Within HSE06 hybrid DFT, Ga2PN [P4/mmm] (remark: doubtful: the cell and its end members may not have kept one structure) is found to have an E_mix (ref. GaN and GaP, both Fm3̄m) of 472.5 meV/atom.